Calculated properties

Formula	Symmetry	System	Functional	Remark	Substitution energy E_sub [eV]
rhombohedral As1 P1	R-3m	Te-on-P substitution, 1/26 substitution	MACE-MPA-0 (machine-learned potential)	doubtful: it includes the strain energy of another functional's geometry	0.49
orthorhombic Au1 Bi1 Ca1	Cmc21	Cd-on-Au substitution, 1/8 substitution	HSE06	-	1.05
monoclinic Hf1 S2 Se6 Sn3	P2/m	Te-on-S substitution, 1/4 substitution	MACE-MPA-0+D3(BJ) (machine-learned potential)	-	0.69
monoclinic Al3 In1 N7 Sc3	Cm	Mg-on-Sc substitution (site 3 of 3), 1/9 substitution	PBEsol	-	3.11
cubic In1 Ta3	Pm-3n	Cd-on-In substitution, 1/8 substitution	r2SCAN+SOC	-	0.82
Pb4Sn2S3Se3	P1	In substituting for Sn (next to 2 S and 4 Se), 1 in 4	PET-OMAD-S (machine-learned potential)	-	0.09
rhombohedral K3 Se1 Ta1 Te3	R3m	Bi-on-Te substitution, 1/12 substitution	PBEsol	doubtful: this method may have relaxed the cell to another structure than the given one	2.33
GdLa3O	Cmmm	Lu substituting for Gd, 1 in 6	PET-OMat-S (machine-learned potential)	-	-0.07